ωB97X-D3(BJ) gives gaseous PdO(OH)⁺ (triplet, cation of: hydroxooxopalladium) a smallest palladium–oxygen internuclear separation (central atom to ligand) of 1.769 Å, a longest Pd–O distance from the central atom to a ligand of 2.024 Å and a θ_O-Pd-O of 177 degrees.
PBE0-D3(BJ)//ωB97X-D3(BJ) predicts that gaseous HfCl3(NEtMe) (name: trichloro(ethylmethylamido)hafnium) (remark: not checked against measurements) has a vertical IP of 8.87 eV, an adiabatic IE of 8.31 eV, an AEA of 0.59 eV and an anion vertical electron detachment energy (VEDE) of 1.62 eV.
r2SCAN + T-matrix and Boltzmann transport predicts that substitutional boron on the silicon site (B<sub>Si</sub>) in β-Si<sub>3</sub>N<sub>4</sub> (charge -1, no free-carrier scattering, 1e20 defects/cm³, averaged over directions) (remark: this method missed its lab check on dopants that give free carriers; the defect's scattering is probably a little low; this method makes the pure crystal's conductivity far too high) has a phonon thermal conductivity at 200 K of 291 W/m·K, a phonon thermal conductivity at 400 K of 119 W/m·K and a phonon thermal conductivity at 600 K of 73.6 W/m·K.
PBEsol predicts that the coherent interface of Rh(111) with Ru(0001) (matched at 1:1 surface cells, rotated by 0°, Ru strained by -0.6% and -0.6%) (remark: not checked against measurements; an idealized interface) has a cleavage energy within the Rh, with the interfacial Rh layer remaining attached of 4.70 J m-2.
transition-state theory on rev-vdW-DF2//r2SCAN+rVV10 predicts that the reaction SiH3* → SiH* + H2(g) (elimination from an adsorbed fragment; the group's H leaves with one of its own H atoms) at two bonded surface atoms (Ge-SiH3 and Ge-H) on otherwise H-covered Si(110) (1.25 nm² cell) (remark: not checked against measurements) has a log10 of k in 1/s for the activated step at a temperature of 400 °C of -1.1, a log10 of k in 1/s for the activated step at a temperature of 600 °C of 2.2, a log10 of k in 1/s for the activated step at a temperature of 800 °C of 4.4 and a log10 of k in 1/s for the activated step at a temperature of 1000 °C of 5.8.
optB88-vdW//rev-vdW-DF2 predicts that the reaction chain-C6* → CCCC* + C2* on Si-terminated MnP-type RhSi(011) (axes b < a < c) (chain-C6: a chain of bare carbon atoms) (remark: not checked against measurements) has an energy change of the surface reaction, each species adsorbed on its own of 0.53 eV.
HISS predicts that interstitial F in amorphous In-Ga-Zn oxide (In:Ga:Zn = 1:3:6) (at a site where it rests at charge -1 as a fluoride ion, with F bonded to Zn at 1.97 Å, Zn at 2.23 Å, In at 2.27 Å, Fermi level at the conduction band minimum, against ½F2) (remark: a learned potential made the glass; not checked against measurements; one site in one model) has a defect formation energy, q = -1 of -3.74 eV.
PBE0-D3(BJ)//ωB97X-D3(BJ) gives the gas-phase reaction Mo(cyclo[CH2CHCHCHCHCHCH])(CO)2 + B(OH)(OSiH3)2 → MoH(cyclo[CH2CHCHCHCHCHCH])(OB(OSiH3)2)(CO)2 (second reactant: a molecular model of boron's hydroxyl; surface modeled: silica) (remark: not checked against measurements) a ΔH<sub>rxn</sub> at 298 K of -68.3 kJ mol⁻¹.
PBEsol ΔSCF on r2SCAN+rVV10 geometries predicts that a Cl atom (bonded to Ta; Cl-Ta 2.28 Å; one of 2 alike) of intact adsorbed TaCl5 on clean CoSi<sub>2</sub>(111) surface with Si–Co–Si trilayer termination (coverage 0.91 per nm²) (remark: not checked against measurements; at best metastable, as a reacted form is lower) has a Cl 2p3/2 core-electron binding energy (CEBE) shift vs. isolated TaCl<sub>5</sub> (Cl attached to Ta, 2.32 Å from the adjacent heavy atom), with the work function of the surface without adsorbate added of -1.85 eV.
r2SCAN+rVV10 gives wurtzite Al<sub>0.75</sub>Sc<sub>0.25</sub>N:Be (18.8% of cation sites) with compensating N vacancies (6.25% of N sites) (stress-free, one quasi-random Al27Sc12Be9N45 cell) (remark: the same calculation in HSE06 missed its lab check) a calculated band gap E<sub>g</sub> (counting any defect levels) of 2.33 eV.
r2SCAN+rVV10 predicts that the reaction Si-OH + HF → Si-F + H2O of one molecule with one Si-OH bond in amorphous SiO<sub>2</sub> with one OH group per six Si atoms (Si<sub>36</sub>O<sub>75</sub>H<sub>6</sub> model) (at one 1.62 Å bond picked for a low transition state, with the attacked Si bonded to 4 O, and the leaving O to 1 H and 1 Si at an angle of 118° to the bond) (remark: the glass is a bond-switching model) has a ZPE correction to the energy of the reactant complex (relative to the isolated molecule and pristine glass) of 0.10 eV and a zero-point energy correction to the energy of reaction (from the gas-phase molecule and the empty glass, with the by-product released as free gas) of 0.01 eV.
detailed balance with unit sticking on optB88-vdW//rev-vdW-DF2 predicts that TiCl<sub>4</sub>(ads) on Si-terminated TiSi<sub>2</sub>(111), C54 phase (remark: the same calculation in rev-vdW-DF2 missed its lab check on binding energies) has a log10 of the rate constant for desorption in s⁻¹ at 200 °C of 8.6, a log10 of the rate constant for desorption in s⁻¹ at 300 °C of 9.9 and a log10 of the rate constant for desorption in s⁻¹ at 400 °C of 10.8.